hydroxylated (1̄11) facet of m-HfO₂ bearing 2.3 terminal and 2.3 bridging OH groups plus 2.3 adsorbed H₂O per nm², N atom (bonded to 2 C and Hf; one of 3 alike) of intact adsorbed Hf(NEtMe)4, adsorbed at a surface density of 0.76 × 10¹⁴ per cm² by r²SCAN ΔSCF on r²SCAN+rVV10 geometries (remark: its lab check passed, but had no case like this; at best metastable, as a reacted form is lower; a bond of the surface opens) => N 1s core-level binding energy (CLBE, from the surface's pre-adsorption vacuum level, aligned to one measured peak) 402.12 eV
silanol-terminated SiO₂ (α-cristobalite, (101) face) with 4.9 single ≡Si–OH sites per nm², N atom (in C4H12NOSi; bonded to H, C and Si; accepting an H bond from O, donating an H bond to O) of the adsorbed product of the step O-SiH2(NHtBu)* + OH → O-SiH(NHtBu)(OH)* + H (earlier: SiH2(NHtBu)2 binds at O-H and loses NHtBu as tBuNH2), adsorbed at a surface density of 0.61 × 10¹⁴ per cm² by r²SCAN ΔSCF on r²SCAN+rVV10 geometries (remark: its lab check passed, but had no case like this; the product may have lower forms) => N 1s core-level binding energy (CLBE, from the surface's pre-adsorption vacuum level, aligned to one measured peak) 404.01 eV
β-Si3N4(0001) with 6.0 NH2 and 6.0 NH per nm², N atom (in a molecule with no bond to the surface; bonded to 2 C and Hf; one of 4 alike) of intact adsorbed Hf(NEt2)4, coverage 0.67 per nm² by HSE06 ΔSCF on r²SCAN+rVV10 geometries (remark: its lab check passed, but had no case like this) => N 1s core-level binding energy (CLBE, from the surface's pre-adsorption vacuum level, aligned to one measured peak) 401.91 eV, EB(N 1s) − EB(substrate N 1s) 1.47 eV
NH-terminated TiN(111) (1 ML of NH on the sites of the next N layer), surface N atom (bonded to H and 3 Ti, and to Hf of the adsorbate; donating an H bond to Br; 0.1 Å above the adsorbate-free surface's top heavy atom; one of 3 alike) beside intact adsorbed HfBr4, adsorbed at a surface density of 1.08 × 10¹⁴ per cm² by RPBE ΔSCF on r²SCAN+rVV10 geometries (remark: its lab check passed, but had no case like this; an idealized termination) => N 1s BE (vs. EF, one-point calibration to experiment) 396.77 eV, EB(N 1s) − EB(substrate N 1s) -0.45 eV
amorphous Si2N2O with 1.7 NH2, 3.4 OH and 3.4 NH per nm², surface N atom (bonded to 2 H and Si, and to Hf of the adsorbate; donating an H bond to O; 0.5 Å below the adsorbate-free surface's top heavy atom; one of 2 alike) beside intact adsorbed HfF4, coverage 0.85 per nm² by r²SCAN ΔSCF on r²SCAN+rVV10 geometries (remark: its lab check passed, but had no case like this; one small patch, and a learned potential made the glass; the surface is metastable, as it has a lower form) => N 1s core-level binding energy (CLBE, from the surface's pre-adsorption vacuum level, aligned to one measured peak) 404.20 eV, EB(N 1s) − EB(substrate N 1s) 2.00 eV, initial-state part of BE(N 1s) − BE(substrate N 1s) 1.16 eV, relaxation contribution to the N 1s chemical shift with respect to the substrate peak 0.84 eV
bare Mo(110), N atom (bonded to 2 C and Al, and to Mo of the surface; one of 3 alike) of intact adsorbed Al(NMe2)3, coverage 0.89 per nm² by r²SCAN ΔSCF on r²SCAN+rVV10 geometries (remark: its lab check passed, but had no case like this) => N 1s BE (vs. EF, one-point calibration to experiment) 398.83 eV
uncovered (111) face of silver, N atom (in H3N2; bonded to H and N, and to 2 Ag of the surface) of the adsorbed product of the step N2H4 → NHNH2* + H* (N2H4 dissociates at a bond to H), adsorbed at a surface density of 0.87 × 10¹⁴ per cm² by RPBE ΔSCF on r²SCAN+rVV10 geometries (remark: the product may have lower forms) => N 1s BE (vs. EF, one-point calibration to experiment) 397.97 eV
clean (100) surface of germanium with p(2×2) ordering of buckled dimers, N atom (in H3N2; bonded to 2 H and N, and to Ge of the surface) of the adsorbed product of the step N2H4 → NHNH2* + H* (N2H4 dissociates at a bond to H), adsorbed at a surface density of 0.78 × 10¹⁴ per cm² by r²SCAN ΔSCF on r²SCAN+rVV10 geometries (remark: the product may have lower forms) => N 1s core-level binding energy (CLBE, from the surface's pre-adsorption vacuum level, aligned to one measured peak) 406.04 eV
amorphous InGaZnO₄ surface at a coverage of 6.9 OH per nm², N atom (in C8H18N2W; bonded to C and W, and to Ga of the surface) of the adsorbed product of the step O-H* + O-W(NtBu)2(NMe2)* → (O)2W(NtBu)2* + HNMe2 (earlier: W(NtBu)2(NMe2)2 binds at O-H and loses NMe2 as HNMe2), adsorbed at a surface density of 0.86 × 10¹⁴ per cm² by r²SCAN ΔSCF on r²SCAN+rVV10 geometries (remark: its lab check passed, but had no case like this; one small patch, and a learned potential made the glass; the surface is metastable, as it has a lower form; the product may have lower forms) => N 1s core-level binding energy (CLBE, from the surface's pre-adsorption vacuum level, aligned to one measured peak) 402.41 eV
amorphous SiO2 on amorphous InGaZnO4, added N atom (bonded to 1 O at 1.47 Å, 1 Si at 1.78 Å, 1 Zn at 1.91 Å and 1 In at 2.28 Å; 0.3 Å into the amorphous InGaZnO4 from the interface) at an O vacancy with added N (charge +1; 0.3 Å into the amorphous InGaZnO4 from the interface) in a stack by PBEsol ΔSCF on HSE06 geometries (remark: atoms' shifts narrowly missed their lab check; one small model of the interface; includes a wider rearrangement of the stack) => N 1s core-level binding energy referenced to the a-InGaZnO₄ VBM (calibrated against one experimental line) 397.68 eV
clean (110)-oriented GaAs surface, N atom (bonded to 2 C and Ti; one of 2 alike) of intact adsorbed Ti(NMe2)4, adsorbed at a surface density of 0.74 × 10¹⁴ per cm² by PBEsol ΔSCF on r²SCAN+rVV10 geometries (remark: its lab check passed, but had no case like this) => N 1s core-level binding energy (CLBE, from the surface's pre-adsorption vacuum level, aligned to one measured peak) 403.42 eV
AlN(10-10), with one NH2 on each top Al and one H on each top N, surface N atom (bonded to H and Al, and to Si of the adsorbate; accepting an H bond from N; level with the adsorbate-free surface's top heavy atom) beside the adsorbed product of the step N-H* + SiCl4 → N-SiCl3* + HCl, coverage 1.08 per nm² by r²SCAN ΔSCF on r²SCAN+rVV10 geometries (remark: its lab check passed, but had no case like this; the product may have lower forms) => N 1s core-level binding energy (CLBE, from the surface's pre-adsorption vacuum level, aligned to one measured peak) 401.01 eV, EB(N 1s) − EB(substrate N 1s) 0.14 eV, initial-state part of BE(N 1s) − BE(substrate N 1s) -0.40 eV, relaxation contribution to the N 1s chemical shift with respect to the substrate peak 0.54 eV
uncovered (0001) face of cobalt, N atom (bonded to 3 Si, and to Co of the surface) of intact adsorbed trisilylamine, adsorbed at a surface density of 1.19 × 10¹⁴ per cm² by PBEsol ΔSCF on r²SCAN+rVV10 geometries (remark: its lab check passed, but had no case like this; at best metastable, as a reacted form is lower) => N 1s BE (vs. EF, one-point calibration to experiment) 397.46 eV
Ru(0001), with a full layer of H in fcc hollows, N atom (bonded to 2 C and Si; N-C 1.48 Å, N-Si 1.77 Å) of intact adsorbed SiH2(NEt2)2, coverage 0.63 per nm² by r²SCAN ΔSCF on r²SCAN+rVV10 geometries (remark: its lab check passed, but had no case like this; at best metastable, as a reacted form is lower) => N 1s BE (vs. EF, one-point calibration to experiment) 398.09 eV
clean (110)-oriented InP surface, N atom (bonded to 2 C, and to In of the surface) of intact adsorbed pyridine, adsorbed at a surface density of 0.68 × 10¹⁴ per cm² by HSE06 ΔSCF on r²SCAN+rVV10 geometries (remark: its lab check passed, but had no case like this; less sure, as electrons probably drifted into a level that the hole pulls down) => N 1s core-level binding energy (CLBE, from the surface's pre-adsorption vacuum level, aligned to one measured peak) 404.79 eV
uncovered (110) face of tungsten, N atom (in C8H24N4Ta; bonded to 2 C and Ta, and to W of the surface; one of 3 alike) of the adsorbed product of the step Ta(NMe2)5 → Ta(NMe2)4* + NMe2*, adsorbed at a surface density of 0.88 × 10¹⁴ per cm² by r²SCAN ΔSCF on r²SCAN+rVV10 geometries (remark: its lab check passed, but had no case like this; the product may have lower forms) => N 1s BE (vs. EF, one-point calibration to experiment) 399.20 eV
hydroxyl-covered anatase TiO₂(001) with a terminal OH density of 4.7 × 10¹⁴ cm⁻², N atom (bonded to 2 C) of intact adsorbed 1,2,4-triazole, adsorbed at a surface density of 0.78 × 10¹⁴ per cm² by PBEsol ΔSCF on r²SCAN+rVV10 geometries (remark: the real surface's full reconstruction is left out) => N 1s core-level binding energy (CLBE, from the surface's pre-adsorption vacuum level, aligned to one measured peak) 404.71 eV
hydroxylated hexagonal La2O3(0001), with 10.0 OH per nm², N atom (in C4H13N2OZr; bonded to 2 C and Zr; accepting an H bond from O; one of 2 alike) of the adsorbed product of the step O-Zr(NMe2)3* + H2O → O-Zr(NMe2)2(OH)* + HNMe2 (earlier: Zr(NMe2)4 binds at O-H and loses NMe2 as HNMe2), coverage 0.83 per nm² by r²SCAN ΔSCF on r²SCAN+rVV10 geometries (remark: its lab check passed, but had no case like this; one of several forms of this termination; the surface is metastable, as it has a lower form; the product may have lower forms; a little less sure, as it converged slowly) => N 1s core-level binding energy (CLBE, from the surface's pre-adsorption vacuum level, aligned to one measured peak) 400.88 eV
nitrided SiO₂ layer on the basal faces of 4H-SiC, N atom (bonded to 3 Si at 1.71 to 1.89 Å; 2.4 Å from the defect's centre; 1.1 Å into the amorphous SiO2 from the interface at the Si face (0001) of 4H-SiC) at interstitial H (charge -1; 2.1 Å into the amorphous SiO2 from the interface at the Si face (0001) of 4H-SiC) in a stack by r²SCAN ΔSCF on HSE06 geometries (remark: atoms' shifts narrowly missed their lab check; one small model of the interface) => N 1s CEBE (zero at EV of 4H-SiC, scale calibrated to one measured line) 394.77 eV
clean (1̄11) face of ZrO₂ in the monoclinic phase, N atom (in C4H12HfN2; bonded to 2 C and Hf, and to Zr of the surface; one of 2 alike) of the adsorbed product of the step Hf(NMe2)3* → Hf(NMe2)2* + NMe2* (earlier: Hf(NMe2)4 dissociates at its bond to NMe2), adsorbed at a surface density of 0.75 × 10¹⁴ per cm² by PBEsol ΔSCF on r²SCAN+rVV10 geometries (remark: its lab check passed, but had no case like this; the product may have lower forms) => N 1s core-level binding energy (CLBE, from the surface's pre-adsorption vacuum level, aligned to one measured peak) 403.53 eV
clean (101̄0)-oriented GaN surface, surface N atom (bonded to 3 Ga, and to In of the adsorbate; level with the adsorbate-free surface's top heavy atom) beside intact adsorbed InMe3, adsorbed at a surface density of 1.01 × 10¹⁴ per cm² by r²SCAN ΔSCF on r²SCAN+rVV10 geometries (remark: its lab check passed, but had no case like this; at best metastable, as a reacted form is lower) => N 1s core-level binding energy (CLBE, from the surface's pre-adsorption vacuum level, aligned to one measured peak) 401.60 eV, EB(N 1s) − EB(substrate N 1s) -0.19 eV, initial-state part of BE(N 1s) − BE(substrate N 1s) -0.19 eV, relaxation contribution to the N 1s chemical shift with respect to the substrate peak 0.00 eV
clean (100) surface of silicon with p(2×2) ordering of buckled dimers, N atom (bonded to C and Ta) of intact adsorbed Ta(NtBu)(NEt2)3, adsorbed at a surface density of 0.42 × 10¹⁴ per cm² by r²SCAN ΔSCF on r²SCAN+rVV10 geometries (remark: its lab check passed, but had no case like this; at best metastable, as a reacted form is lower) => N 1s core-level binding energy (CLBE, from the surface's pre-adsorption vacuum level, aligned to one measured peak) 402.32 eV
uncovered (111) face of copper, N atom (bonded to 2 C and As; one of 2 alike) of intact adsorbed As(NMe2)3, adsorbed at a surface density of 1.14 × 10¹⁴ per cm² by r²SCAN ΔSCF on r²SCAN+rVV10 geometries (remark: its lab check passed, but had no case like this; the hole is probably overscreened in this small cell) => N 1s BE (vs. EF, one-point calibration to experiment) 398.94 eV
amorphous Ta₂O₅ surface at a coverage of 4.7 OH per nm², N atom (in C12H29N3Ta; bonded to C and Ta) of the adsorbed product of the step O-H* + Ta(NtBu)(NEt2)3 → O-Ta(NtBu)(NEt2)2* + HNEt2, adsorbed at a surface density of 0.79 × 10¹⁴ per cm² by r²SCAN ΔSCF on r²SCAN+rVV10 geometries (remark: its lab check passed, but had no case like this; one small patch, and a learned potential made the glass; the surface is metastable, as it has a lower form; the product may have lower forms) => N 1s core-level binding energy (CLBE, from the surface's pre-adsorption vacuum level, aligned to one measured peak) 400.43 eV